oxygen-vacancy–selenium complex near the interface of an amorphous SiO$_2$ film on amorphous InGaZnO$_4$, a-InGaZnO$_4$ side of interface 1, d = 0.8 Å / TASK (remark: one site in one model; a metastable level in HSE06; the glass itself may hold the carrier; the same calculation in HSE06 missed its lab check) / thermodynamic transition level ε(+1/0) relative to the valence band maximum of amorphous InGaZnO$_4$: 0.67 eV